Computed values

- HfZrTiGeO8 [I-4]: DFT (LDA) conduction-band effective mass 2.09 m_e
- Pb$_{4}$Ga$_{2}$NbVO$_{12}$ [I4/mmm]: DFT-PBEsol (remark: doubtful: the gap is so narrow that the bands may be inverted) conduction-band effective mass 0.44 m_e
- In3Ga3AlBN8 [Cm]: DFT-PBE conduction-band effective mass 0.12 m_e
- sulvanite-type copper niobium sulfide: r2SCAN+D3(BJ)-ATM conduction-band effective mass 1.20 m_e
- ordered MoS$_{1.5}$Se$_{0.5}$ [P2$_{1}$/m], isolated sheet, 2-layer-thick film: r2SCAN+rVV10 conduction-band effective mass 0.50 m_e
- ZrNBr [R-3m], sheet, 3 layers: PBE+D3(BJ) conduction-band effective mass 0.57 m_e
- ScGaYAlN$_{4}$ [Pm]: DFT (r2SCAN) conduction-band effective mass 0.32 m_e
- ScGaBiAlO6 [R3]: DFT (r2SCAN) conduction-band effective mass 0.73 m_e